First-principles data

the reaction TaCl* → Ta* + Cl* on Si-terminated TaSi2(10-12) precovered with 5.2 Cl per nm², 1.53 nm² cell
functional: RPBE//rev-vdW-DF2
remark: the surface itself rearranges; the barrier may be too high, as the path starts above the reactants' lowest state; the saddle has no imaginary mode on a rigid slab; the layer rearranges into a higher form than its reference, and a lower one may exist; the barrier may be too low, as DFT didn't follow the whole path
reverse activation barrier from the separately adsorbed products: 2.11 eV

Al(CH3)3* → Al(CH3)2* + CH3* step on a mixed Al/Sc-terminated Al3Sc(111) slab carrying 8.6 co-adsorbed Cl per nm², 1.16 nm² cell
functional: r2SCAN+rVV10//rev-vdW-DF2
remark: the same calculation in rev-vdW-DF2 missed its lab check on clean surfaces' barriers; the layer rearranges into a higher form than its reference, and a lower one may exist
reverse activation barrier from the separately adsorbed products: 1.65 eV

SiH2Cl2(ad) → SiHCl2(ad) + H(ad) on Co/Si-terminated CoSi(100) precovered with CH2CHCH2 at 3.4 × 10¹⁴ cm⁻², 1.17 nm² cell
functional: optB88-vdW//rev-vdW-DF2
remark: the same calculation in rev-vdW-DF2 missed its lab check on clean surfaces' barriers; the layer rearranges into a higher form than its reference, and a lower one may exist
reverse activation barrier from the separately adsorbed products: 0.13 eV
energy of the transition state relative to the gas-phase reactant: -0.80 eV
energy of the transition state less that on the clean surface, both relative to the gas: 0.47 eV

*CH3CH2I → *CH3CHI + *H on Mo(110) predosed with oxygen to 10.7 atoms nm⁻², 1.12 nm² cell
functional: RPBE//rev-vdW-DF2
remark: the layer rearranges into a higher form than its reference, and a lower one may exist; an adsorbed state may be short-lived; the layer rearranges into a lower form than its reference; the layer has a lower arrangement that the search missed; further bonds break past the saddle
reverse activation barrier from the separately adsorbed products: 0.65 eV

elementary step CH3OH* → CH3O* + H* on CO-covered Ir(211) with 9.1 preadsorbed CO per nm², 1.09 nm² cell
functional: RPBE//rev-vdW-DF2
reverse activation barrier from the separately adsorbed products: 0.29 eV
energy of the transition state less that on the clean surface, both relative to the gas: 1.14 eV

reaction Si2H6* → 2 SiH3* on Si-terminated PtSi(011) (axes b < a < c) precovered with 17.7 Pt per nm², 1.58 nm² cell
functional: optB88-vdW//rev-vdW-DF2
remark: the same calculation in rev-vdW-DF2 missed its lab check on clean surfaces' barriers; a bond is so stretched that an adsorbate may be little more than its pieces; only an estimate, as no saddle converged; a reactant or product has no intact minimum
reverse activation barrier from the separately adsorbed products: 3.20 eV

SiH2Cl2* → SiH2Cl* + Cl* on the Si-terminated MnP-type RhSi(011) surface (b < a < c setting) with 12.6 Si nm⁻² preadsorbed, 1.58 nm² cell
functional: rev-vdW-DF2
remark: this method missed its lab check on clean surfaces' barriers; the surface itself rearranges; the search may have missed a lower arrangement of the layer
reverse activation barrier from the separately adsorbed products: 1.32 eV

the reaction Si3H8* → SiH3SiH2* + SiH3* on Ni/Si-terminated NiSi(111) precovered with 8.6 CO per nm², 1.16 nm² cell
functional: rev-vdW-DF2
remark: this method missed its lab check on clean surfaces' barriers; the surface itself rearranges; the layer rearranges into a higher form than its reference, and a lower one may exist; the barrier may be too high, as the path starts above the reactants' lowest state
reverse activation barrier from the separately adsorbed products: 3.26 eV

splitting of adsorbed SiH3Cl into adsorbed SiH3 and one chlorine adatom on Si-terminated Mo3Si(110) with silicon predeposited at an areal density of 8.9 atoms/nm², 1.35 nm² cell
functional: RPBE//rev-vdW-DF2
reverse activation barrier from the separately adsorbed products: 1.48 eV
energy of the transition state relative to the gas-phase reactant: 0.79 eV

CO2* → CO* + O* on Ru(10-15) with 8.9 × 10¹⁴ O atoms/cm² present beforehand, 1.35 nm² cell
functional: RPBE//rev-vdW-DF2
remark: the layer rearranges into a higher form than its reference, and a lower one may exist; the barrier may be too high, as the path starts above the reactants' lowest state; the search may have missed a lower arrangement of the layer
reverse activation barrier from the separately adsorbed products: 0.83 eV

the reaction CH3C(O)CHC(CH2)O* → CH3C(O)CHCCH2* + O* on Si-terminated IrSi(011) (axes b < a < c) precovered with 15.3 Si per nm², 1.57 nm² cell
functional: r2SCAN+rVV10//rev-vdW-DF2
remark: the same calculation in rev-vdW-DF2 missed its lab check on clean surfaces' barriers; the surface itself rearranges; the barrier may be too high, as the path starts above the reactants' lowest state; the layer is metastable
reverse activation barrier from the separately adsorbed products: 2.26 eV

reaction AlH(CH3)2* → Al(CH3)2* + H* on Al-terminated γ-TiAl(110) precovered with 8.8 Cl per nm², 1.37 nm² cell
functional: rev-vdW-DF2
remark: this method missed its lab check on clean surfaces' barriers; the surface itself rearranges; the layer rearranges into a lower form than its reference; an adsorbed state may be short-lived; the layer has a lower arrangement that the search missed; counts from the reactant's rearranged layer; the top may be too high, as its layer is in a higher form than the reactant's; the search may have missed a lower arrangement of the layer; may include a further rebuilding of the surface; the layer is metastable
reverse activation barrier from the separately adsorbed products: 0.74 eV

SiH2I2(ads) → SiH2I(ads) + I(ads) on Ni-terminated δ-Ni2Si(100) (axes b < a < c), Cl-precovered at 5.7 nm⁻², 1.05 nm² cell
functional: RPBE//rev-vdW-DF2
reverse activation barrier from the separately adsorbed products: 1.42 eV
energy of the transition state relative to the gas-phase reactant: 0.47 eV
energy of the transition state less that on the clean surface, both relative to the gas: 1.55 eV

the reaction SiH2I2* → SiH2I* + I* on Si-terminated CoSi2(111) precovered with 5.4 Co per nm², 1.12 nm² cell
functional: optB88-vdW//rev-vdW-DF2
remark: the same calculation in rev-vdW-DF2 missed its lab check on clean surfaces' barriers; the saddle has no imaginary mode on a rigid slab; the barrier may be too low, as DFT didn't follow the whole path; an earlier saddle may be higher
reverse activation barrier from the separately adsorbed products: 1.28 eV
energy of the transition state relative to the gas-phase reactant: -2.73 eV

surface reaction SiH2I2_ad → SiHI2_ad + H_ad on Si-terminated NiSi2(111) in the presence of 15.6 coadsorbed Ni per nm², 1.15 nm² cell
functional: r2SCAN+rVV10//rev-vdW-DF2
remark: the same calculation in rev-vdW-DF2 missed its lab check on clean surfaces' barriers
reverse activation barrier from the separately adsorbed products: 0.18 eV
energy of the transition state relative to the gas-phase reactant: -2.99 eV

the reaction Si2H6* → 2 SiH3* on Rh(211) precovered with 1.7 hfac per nm², 1.78 nm² cell, hfac: hexafluoroacetylacetonate
functional: r2SCAN+rVV10//rev-vdW-DF2
remark: the same calculation in rev-vdW-DF2 missed its lab check on clean surfaces' barriers; an adsorbed state may be short-lived; the layer has a lower arrangement that the search missed; the layer rearranges into a higher form than its reference, and a lower one may exist; the search may have missed a lower arrangement of the layer; the path may rise further; only an estimate, as no saddle converged; the slab's lower magnetic state isn't used
reverse activation barrier from the separately adsorbed products: 5.35 eV

bond scission step CHC* → C2* + H* on the Al/Rh-terminated (110) facet of RhAl decorated with Al adatoms at 15.8 nm⁻², 1.01 nm² cell
functional: r2SCAN+rVV10//rev-vdW-DF2
remark: the same calculation in rev-vdW-DF2 missed its lab check on clean surfaces' barriers; the surface itself rearranges
reverse activation barrier from the separately adsorbed products: 0.59 eV
energy of the transition state less that on the clean surface, both relative to the gas: 0.81 eV

elementary step Ru(PF3)2* → Ru(PF3)* + PF3* on Ru/Si-terminated RuSi(110) in the CsCl structure, precovered with 14.4 Si nm⁻², 0.97 nm² cell
functional: rev-vdW-DF2
remark: this method missed its lab check on clean surfaces' barriers; an adsorbed state may be short-lived; the barrier may be too high, as the path starts above the reactants' lowest state; the surface itself rearranges
reverse activation barrier from the separately adsorbed products: 1.24 eV

dissociation of adsorbed CO2 into adsorbed CO and adsorbed O on the Al-terminated (100) surface of RuAl precovered with 11.2 CO per nm², 1.07 nm² cell
functional: r2SCAN+rVV10//rev-vdW-DF2
remark: the same calculation in rev-vdW-DF2 missed its lab check on clean surfaces' barriers; the layer rearranges into a higher form than its reference, and a lower one may exist; the top lies below the separated reactants or products
reverse activation barrier from the separately adsorbed products: -0.01 eV
energy of the transition state relative to the gas-phase reactant: 0.55 eV

reaction W(cyclo[CCHCHCHCHCH])* → W* + cyclo[CCHCHCHCHCH]* on Si-terminated tetragonal WSi2(112) precovered with 14.5 Si per nm², 1.24 nm² cell
functional: RPBE//rev-vdW-DF2
remark: an adsorbed state may be short-lived; the surface itself rearranges; the layer rearranges into a lower form than its reference; the search may have missed a lower arrangement of the layer
reverse activation barrier from the separately adsorbed products: 1.12 eV

reaction CH3* → CH2* + H* on Al-terminated Al3Ti(110) precovered with 8.6 CH3 per nm², 1.4 nm² cell
functional: optB88-vdW//rev-vdW-DF2
remark: the same calculation in rev-vdW-DF2 missed its lab check on clean surfaces' barriers; the surface itself rearranges; the layer rearranges into a lower form than its reference; an adsorbed state may be short-lived; the layer has a lower arrangement that the search missed; the layer is metastable; only an estimate, as no saddle converged
reverse activation barrier from the separately adsorbed products: 1.15 eV

AlH(CH3)2(ad) → Al(CH3)2(ad) + H(ad) on Al/Co-terminated CoAl(110) precovered with CH3 at 6.6 × 10¹⁴ cm⁻², 0.91 nm² cell
functional: r2SCAN+rVV10//rev-vdW-DF2
remark: the same calculation in rev-vdW-DF2 missed its lab check on clean surfaces' barriers; the layer rearranges into a higher form than its reference, and a lower one may exist; an adsorbed state may be short-lived; the slab's lower magnetic state isn't used
reverse activation barrier from the separately adsorbed products: 0.14 eV

reaction Si3H8* → SiH3SiHSiH3* + H* on Si-terminated tetragonal MoSi2(112) precovered with 3.6 (Cp) per nm², 1.65 nm² cell
functional: RPBE//rev-vdW-DF2
remark: the layer rearranges into a higher form than its reference, and a lower one may exist; the barrier may be too high, as the path starts above the reactants' lowest state; the search may have missed a lower arrangement of the layer
reverse activation barrier from the separately adsorbed products: 1.09 eV

the reaction NH* → H* + N* on Al/Ni-terminated NiAl(110) precovered with 7.5 Al(CH3) per nm², 0.94 nm² cell
functional: RPBE//rev-vdW-DF2
remark: the barrier may be too high, as the path starts above the reactants' lowest state; the surface itself rearranges; the layer rearranges into a higher form than its reference, and a lower one may exist
reverse activation barrier from the separately adsorbed products: 1.94 eV
energy of the transition state less that on the clean surface, both relative to the gas: 1.65 eV